{"compound": "AgYSrBr6", "space_group": "P-31c", "method": "r2SCAN+rVV10", "Y–Br nearest-neighbor distance [angstrom]": 2.80, "Ag–Br nearest-neighbor distance [angstrom]": 2.86, "Sr–Br nearest-neighbor distance [angstrom]": 3.04}
{"compound": "UTe4Cl6", "space_group": "C2/m", "method": "r2SCAN+rVV10", "U–Cl nearest-neighbor distance [angstrom]": 2.57, "nearest-neighbour Te–Te distance [angstrom]": 2.70}
{"compound": "RhNb2Ti3", "space_group": "Cmmm", "method": "DFT-r2SCAN", "Ti–Rh nearest-neighbor distance [angstrom]": 2.66, "Ti–Nb nearest-neighbor distance [angstrom]": 2.69}
{"compound": "PuPb2O5", "space_group": "C2/m", "method": "DFT-r2SCAN", "Pu–O nearest-neighbor distance [angstrom]": 1.89, "Pb–O nearest-neighbor distance [angstrom]": 2.28}
{"compound": "Ba2ZnFeO6", "space_group": "Fm-3m", "method": "r2SCAN+U", "Fe–O nearest-neighbor distance [angstrom]": 1.88, "Zn–O nearest-neighbor distance [angstrom]": 2.10, "Ba–O nearest-neighbor distance [angstrom]": 2.82}
{"compound": "AgScAs2", "space_group": "P4/nmm", "method": "DFT-r2SCAN", "nearest-neighbour Ag–Ag distance [angstrom]": 2.71, "nearest-neighbour As–As distance [angstrom]": 2.71, "Ag–As nearest-neighbor distance [angstrom]": 2.78, "Sc–As nearest-neighbor distance [angstrom]": 2.84}
{"compound": "V3O4F2", "space_group": "P-1", "method": "r2SCAN+U", "V–O nearest-neighbor distance [angstrom]": 1.77, "V–F nearest-neighbor distance [angstrom]": 2.04}
{"compound": "MnFe3Ga2", "space_group": "C2/c", "method": "DFT-r2SCAN", "nearest-neighbour Fe–Fe distance [angstrom]": 2.42, "Fe–Ga nearest-neighbor distance [angstrom]": 2.48, "Mn–Fe nearest-neighbor distance [angstrom]": 2.53}
{"compound": "Ni5Sb", "space_group": "Cmme", "method": "DFT-r2SCAN", "nearest-neighbour Ni–Ni distance [angstrom]": 2.43, "Ni–Sb nearest-neighbor distance [angstrom]": 2.56}
{"compound": "Rh8MgLa3", "space_group": "R3m", "method": "DFT-r2SCAN", "nearest-neighbour Rh–Rh distance [angstrom]": 2.64, "La–Rh nearest-neighbor distance [angstrom]": 3.04, "Mg–Rh nearest-neighbor distance [angstrom]": 3.05}
{"compound": "K3SiPo3", "space_group": "C2/m", "method": "r2SCAN+rVV10", "nearest-neighbour Si–Si distance [angstrom]": 2.39, "Si–Po nearest-neighbor distance [angstrom]": 2.62, "K–Po nearest-neighbor distance [angstrom]": 3.50}
{"compound": "Na3PaPu2N6", "space_group": "C2/m", "method": "DFT-r2SCAN", "Pu–N nearest-neighbor distance [angstrom]": 2.25, "Pa–N nearest-neighbor distance [angstrom]": 2.27, "Na–N nearest-neighbor distance [angstrom]": 2.65}